DFT results

With r2SCAN+rVV10, we obtain for S substituting for Si at the coincidence interface of B20 CoSi(001) with two sheets of graphene (substituting on the most open Si site, one solute atom per 0.77 nm², matched at 4:15 surface cells, rotated by 15°, graphene strained by 0.8% and -3%) (remark: not checked against measurements; an idealized interface, with no sites tried inside the graphene; may not be fully relaxed; the host has moments that may be an artifact; the interface was relaxed in a higher electronic state) a segregation energy from a substitutional site in bulk CoSi (negative if bound) of -2.37 eV. With r²SCAN, we obtain for an O atom (bonded to 3 Ga; 2.52 Å from the defect) at interstitial H (charge +1; as a hydroxyl; nearest metals Ga at 2.2 Å, Ga at 2.3 Å, Ga at 2.6 Å, Ga at 2.8 Å and Ga at 3.4 Å) in gallium zinc oxide (amorphous, 2 Ga per 1 Zn) (remark: such values missed their lab check; a learned potential made the glass) a quadrupole coupling C_Q of ¹⁷O of 4.98 MHz and a field-gradient asymmetry η of 0.36. Calculations on one F atom on free-standing monovacancy (V_C) graphene with transition-state theory on HSE06-D3(BJ) on r2SCAN+rVV10 geometries (remark: not checked against measurements; only between two bound sites, not for getting free; rough, by a factor of ten or more; no tunnelling) yield a log10 of the rate of crossing the barrier through the sheet in s⁻¹ (from where it lands, 25 °C) of -33.4 and a log10 of the rate of crossing the barrier through the sheet in s⁻¹ (from where it lands, 400 °C) of -7.6. Calculations on gaseous [AlH2Cl]2 with PBE0-D3(BJ) yield a shortest Al-H distance (centre to ligand) of 1.563 Å, a longest Al-H distance (centre to ligand) of 1.734 Å, a shortest Al-Cl distance (centre to ligand) of 2.093 Å, a longest Al-Cl distance (centre to ligand) of 2.307 Å, an intrinsic atomic orbital charge on the central Al of 0.84 e and a Bader charge on the central Al of 2.33 e. With r2SCAN ΔSCF, we obtain for the Vac(N)–Sn(Ga) center in wurtzite GaN (charge +2, atom: N with 3 Ga at 1.96 to 1.97 Å and 1 Sn at 2.10 Å, 2.1 Å from the defect) (remark: such values missed their lab check) a core-level N 1s binding-energy shift (relative to the perfect crystal) of 0.80 eV, an initial-state part of the N 1s shift (relative to the perfect crystal) of 0.97 eV and a final-state (screening) part of the N 1s shift (relative to the perfect crystal) of -0.17 eV. Calculations on the band of the Si-Cl stretch of Cl bonded to Si (mixed with the motion of the slab's own bonds; the higher in wavenumber of 2 such; one mode per cell) on Si(100)-(2×1), with one Cl on each dimer atom (1.2 nm² cell) with rev-vdW-DF2 yield a mean length of the stretching bonds of 2.074 Å. Calculations on F migration (inward) at C54 TiSi2(111) (Si termination) (axes a < b < c, the most weakly bound atom of an adsorbed layer of 4.4 F atoms/nm² (3 per cell), with the others left on the surface, from its most stable site on the surface to that up to 2.15 Å deep) with rev-vdW-DF2 + harmonic transition-state theory (remark: not checked against measurements; the clean surface is partly reconstructed; metastable, as a structure with another adatom moved lies lower; a lower route may have been missed; the saddle leads to a state with another adatom moved) yield a log10 of the rate constant in s⁻¹ (200 °C) of -17.2, a log10 of the rate constant in s⁻¹ (300 °C) of -12.1 and a log10 of the rate constant in s⁻¹ (400 °C) of -8.6. With harmonic transition-state theory on r2SCAN+rVV10//rev-vdW-DF2, we obtain for the reaction Ir(acac)(CO)2* + O* → Ir(CH3C(O)CC(CH3)O)(CO)2* + OH* on Ir(211) (acac: acetylacetonate) (remark: the same calculation in rev-vdW-DF2 missed its lab check on barriers) a log10 of the forward rate constant in s⁻¹ (200 °C, per site at unit coverages) of -10.3, a log10 of the forward rate constant in s⁻¹ (300 °C, per site at unit coverages) of -6.2, a log10 of the forward rate constant in s⁻¹ (400 °C, per site at unit coverages) of -3.4 and a log10 of the backward rate constant in s⁻¹ (300 °C, per site at unit coverages) of -7.7. Calculations on a slab model of the orthorhombic Pca21 HfO2 (111) surface (free-standing, 5 cation layers) (polar axis c, with 1 × (F⁻ added on the positive face and O replaced by F on the negative face) per 45 Å² cell) with r2SCAN+rVV10 (remark: not checked against measurements) yield a mean cation Bader charge in cation layer 1 (counted from the polarization's positive face) of 2.65 e, a mean cation Bader charge in cation layer 2 (counted from the polarization's positive face) of 2.66 e, a mean cation Bader charge in cation layer 3 (counted from the polarization's positive face) of 2.66 e, a mean cation Bader charge in cation layer 4 (counted from the polarization's positive face) of 2.67 e and a mean cation Bader charge in cation layer 5 (counted from the polarization's positive face) of 2.65 e. Calculations on AlCl2F adsorbed on Al-terminated γ-TiAl(110) with RPBE//rev-vdW-DF2 (remark: the same calculation in rev-vdW-DF2 missed its lab check) yield an adsorption energy (negative if bound) of -1.40 eV and a formation energy (against Al(s), HCl(g), HF(g) and H2(g)) of -4.50 eV. With transition-state theory on optB88-vdW//r2SCAN+rVV10 (no better than guessing on published processes), we obtain for the initial uptake of tetrakis(dimethylamido)molybdenum after the inhibitor bis(dimethylamino)dimethylsilane (100 Pa; a layer with a one-molecule gap in each cell wherever it stays) on clean W(110) vs. a-Si3N4, σ(NH2) = 4.3 nm⁻², σ(NH) = 4.3 nm⁻² (precursor at 10 Pa) (remark: r2SCAN+rVV10 missed its lab check on sticking probabilities; first steps on ideal surfaces, not a film's selectivity; one patch of a glass that a learned potential made; the reference surface relaxed to a lower form; the slab has a lower form; this approach missed its lab check on selectivity; uptake on W(110) may be too high) a log10 of the uptake rate on W(110) over that on Si3N4 (150 °C) of 3.6, a log10 of the uptake rate on W(110) over that on Si3N4 (250 °C) of 4.2 and a log10 of the uptake rate on W(110) over that on Si3N4 (350 °C) of 4.6. Calculations on Co(Zr) in baddeleyite (ZrO2) (net spin 4 μB at charge +1 and 5 μB at charge 0) with HSE06 (remark: the same atoms are lower as another defect; the spin is unsure; such values missed their lab check) yield an effective phonon energy (charge +1, along the +1/0 configuration coordinate) of 38 meV, a relaxation energy (charge 0, from the geometry of charge +1) of 1.15 eV, a Huang Rhys factor (charge 0, from the geometry of charge +1) of 25, an effective phonon energy (charge 0, along the +1/0 configuration coordinate) of 40 meV and an emission width at 0 K (electron capture at charge +1) of 0.61 eV. Calculations on Ar(i) in 4H-SiC (P6_3mc) (in the lowest form on its migration path) with HSE06 (remark: not checked against measurements) yield a lowest principal value of the elastic dipole (positive if it expands the crystal) (charge 0) of 15.7 eV, a middle principal value of the elastic dipole (positive if it expands the crystal) (charge 0) of 15.7 eV and a highest principal value of the elastic dipole (positive if it expands the crystal) (charge 0) of 53.1 eV. Calculations on the aqueous oxidation of the Si-H bond of Si(OSiH3)3-H (a cluster model of silicon's native oxide) by H2O2 (3 further explicit waters, etchant at 1 mol/L, multistep oxidation) with ωB97M-V/SMD//B3LYP-D4 (remark: this method missed its lab check; in ωB97M-V/SMD it lies below a neighboring minimum, so is no barrier from that side) yield a Gibbs energy of the first transition state relative to the separated reactants (Si-O forms and 2 H transfers, 25 °C) of 81.5 kJ/mol. Calculations on Re(Si) in β-Si3N4 (net spin 1 μB at charge 0 and 0 μB at charge -1) with DD-r2SCAN (remark: such values missed their lab check) yield a relaxation energy (charge 0, from the geometry of charge -1) of 0.69 eV, a Huang Rhys factor (charge 0, from the geometry of charge -1) of 15, an effective phonon energy (charge 0, along the 0/-1 configuration coordinate) of 37 meV, a relaxation energy (charge -1, from the geometry of charge 0) of 0.70 eV, a Huang Rhys factor (charge -1, from the geometry of charge 0) of 15 and an effective phonon energy (charge -1, along the 0/-1 configuration coordinate) of 37 meV. Calculations on the F(i)–Vac(Si) center in zinc-blende Si0.5Ge0.5 (an ordered alloy, net spin 0 μB at charge +1 and 1 μB at charge 0) with DD-r2SCAN (remark: the same atoms are lower as another defect; the carrier changes its orbital on the way; from an extrapolated curve; such barriers missed their lab check, and real ones can be far lower) yield a classical capture barrier from the configuration-coordinate curves (electron capture at charge +1) of 0.82 eV. With detailed balance with unit sticking on optB88-vdW//rev-vdW-DF2, we obtain for AlH2Br on the Al-terminated (110) surface of Al3Ti (remark: the same calculation in rev-vdW-DF2 missed its lab check on binding energies) a log10 of the desorption rate constant in s⁻¹ (200 °C) of -2.3, a log10 of the desorption rate constant in s⁻¹ (300 °C) of 1.1 and a log10 of the desorption rate constant in s⁻¹ (400 °C) of 3.4. Calculations on pseudomorphic Pb/ML-WSe2, where ML denotes a single layer of WSe2 with r2SCAN+rVV10 (remark: this method missed its lab check on wetting) yield an energy per atom to add monolayer 1 from the unstrained bulk metal (negative if it wets) of 0.50 eV, an energy per atom to add monolayer 2 from the unstrained bulk metal of -0.13 eV, an energy per atom to add monolayer 3 from the unstrained bulk metal of 0.16 eV, a change in surface energy from the first monolayer, against the bulk metal of 0.85 J/m² and a binding energy per atom of the first monolayer against free atoms (positive if bound) of 2.60 eV. Calculations on an In atom (bonded to 5 O; 3.95 Å from the defect) at an O vacancy (charge +2; the missing O was bonded to 3 In and 1 Zn; nearest metals Zn at 1.9 Å, In at 2.3 Å, In at 2.4 Å, In at 2.6 Å and In at 3.4 Å) in amorphous 3:1:2 indium-gallium-zinc oxide with r²SCAN (remark: such values missed their lab check, which had only other elements; a learned potential made the glass; includes a lasting rearrangement of the glass) yield a quadrupole coupling C_Q of ¹¹⁵In of -199 MHz and a field-gradient asymmetry η of 0.34. Calculations on the Al-terminated θ-CuAl2(110) / 7 atomic planes of N-terminated rock-salt TiN(111) / Al-terminated θ-CuAl2(110) junction (listed from the bottom up, matched at 7:19:7 surface cells, strained by up to 1.8%, each crystal's close-packed rows turned from the last one's by 10° then 10°) with PBEsol + Landauer transport (remark: the same calculation in r2SCAN missed its lab check on sharp joins of pure metals; an idealized interface; may not be converged; a layer is distorted or partly rebuilt; a lower structure may exist) yield a specific resistance of 5.53 fΩ m², a mean electron reflection probability of 83.7 % and a Landauer conductance per area of 0.1514 ×10¹⁵ S/m². With r2SCAN on r2SCAN+rVV10 geometries, we obtain for a C atom (in C5H5; bonded to H and 2 C; one of 3 alike) of the adsorbed product of the step RuCp2 → Ru(C5H5)* + C5H5* on clean TiN(100) surface (coverage 0.86 per nm²) (remark: the product may have lower forms) a Bader charge of C (ground state) of -0.07 e, a Bader charge of C (with the core hole, counting its charge) of -1.26 e and an adsorbate's gain of Bader electrons with the core hole (which overstates the charge transfer) of 0.55. With ωB97X-D3(BJ), we obtain for gaseous Cu(CO)⁻ (singlet, in loosely held pieces, anion of: carbonylcopper) (remark: a ground state's spin is unsure) a harmonic wavenumber (mode 1 of 3 in ascending order) of 20 cm-1, a harmonic wavenumber (mode 2 of 3 in ascending order) of 119 cm-1 and a harmonic wavenumber (mode 3 of 3 in ascending order) of 2197 cm-1. Calculations on one Zr adatom on free-standing monolayer h-BN with a four-atom hole (one N and its three neighbours) whose 6 rim atoms are replaced by O (where it lands, in a periodic sheet of 68 atoms) with r2SCAN+rVV10 yield a highest filled level relative to the vacuum (on the atom's side) of -2.03 eV and a lowest empty level relative to the vacuum (on the atom's side) of -1.62 eV. With HSE06-D3//r2SCAN+rVV10, we obtain for acetylacetone (enol) adsorbed on hydroxylated wurtzite ZnO(10-10), with 3.0 terminal OH, 3.0 bridging OH and 3.0 H2O per nm² (coverage 0.75 per nm², reacted: split into C5H7O2 (on Zn) and H (on O), 1 O-H bond opened) (remark: not checked against measurements; other products may be lower) a reactive adsorption energy from the gas (negative if exothermic) of -0.65 eV. With HISS, we obtain for interstitial O in amorphous In-Zn oxide (In:Zn = 1:1) (at a site where it rests at charge 0 as a peroxide ion, with O bonded to Zn at 2.12 Å, In at 2.19 Å, and O bonded to In at 2.25 Å, In at 2.34 Å, In at 2.55 Å) (remark: a learned potential made the glass; not checked against measurements, and a related check on crystals missed; one site in one model; includes a lasting rearrangement of the glass) a transition level below conduction band (0/-2) of 0.81 eV and a transition level above valence band (0/-2) of 2.04 eV. With r2SCAN with HSE06 band edges, we obtain for H(i) in alpha-Al2O3 (R-3c) (remark: such peaks were too low in GaN) an emission peak if radiative (hole capture at charge -1) of 2.83 eV. Calculations on an O atom (bonded to 3 In; 3.14 Å from the defect) at an O vacancy holding two H (charge +2; as one H on metal and a hydroxyl; the missing O was bonded to 1 In and 2 Ga; nearest metals Ga at 1.7 Å, Ga at 2.2 Å, In at 2.4 Å, In at 3.2 Å and Ga at 3.4 Å) in indium gallium oxide (amorphous, 3 In per 1 Ga) with LAK on r2SCAN geometries (remark: such values missed their lab check; a learned potential made the glass; includes a lasting rearrangement of the glass) yield a quadrupole coupling C_Q of ¹⁷O of 5.60 MHz. Calculations on the gas-phase dissociative electron attachment e⁻ + Mg(OH)(OEt) → Mg(OEt)⁻ + OH with r2SCAN-D4//ωB97X-D3(BJ) (remark: not checked against measurements) yield a thermochemical threshold energy at 0 K of 3.33 eV. With r2SCAN + Landauer transport, we obtain for a ~10 Å melt-quenched W2C barrier between hcp Ru(0001) contacts (mean of 3 small samples, listed from the bottom up, close-packed rows parallel) (remark: this method missed its lab check on sharp joins of pure metals; a learned potential made the glass; the film has reacted with the leads) a specific resistance of 2.22 fΩ m². Calculations on the Br⁻ + AsH2 dissociation channel of isolated AsH2Br⁻ with ωB97M-V//ωB97X-D3(BJ) (remark: not checked against measurements) yield a dissociation energy at 0 K of 0.38 eV. Calculations on a Ga dangling bond (backed by three N) near the interface of SiO2 on the polar faces of Al0.25Ga0.75N (0.6 Å into the Al0.25Ga0.75N from interface 1, the metal face, (0001), of Al0.25Ga0.75N against SiO2, total charge 0, reaction: Ga• + H2 → Ga-H + H) with r2SCAN + harmonic transition-state theory (remark: one path at one site in one model; the H2 is bound to the site; the released atom ends up bonded, not free; only H's modes are counted; no tunnelling; not checked against measurements) yield a kinetic isotope effect on the forward rate, hydrogen over deuterium (at 125 °C) of 4.6, a kinetic isotope effect on the forward rate, hydrogen over deuterium (at 400 °C) of 2.6, a kinetic isotope effect on the reverse rate, hydrogen over deuterium (at 125 °C) of 6.1 and a kinetic isotope effect on the reverse rate, hydrogen over deuterium (at 400 °C) of 2.9. With r²SCAN, we obtain for a Si DB backed by three Si atoms near the Si(001)/HfSiO4 interface (0.6 Å into the Si from interface 1, the upper (001) face of Si against HfSiO4, total charge 0, reaction: Si-H → bare Si + H in a nearby bond) (remark: one path at one site in one model; only H's modes are counted; the same calculation in HSE06 missed its lab check) a zero-point correction to the forward barrier (with hydrogen) of -0.072 eV, a zero-point correction to the forward barrier (with deuterium) of -0.051 eV, a zero-point correction to the reverse barrier (with hydrogen) of -0.065 eV, a zero-point correction to the reverse barrier (with deuterium) of -0.046 eV, a zero-point correction to the reaction energy (with hydrogen) of -0.008 eV and a zero-point correction to the reaction energy (with deuterium) of -0.006 eV.